First-principles data

crystal, symmetry, theory, harmonic average of the effective mass of holes over crystal directions [m_e], E − E(P4/mmm) [meV atom⁻¹]
Pb2ZrHfO6, No. 99, DFT (PBE), 0.625, -30.91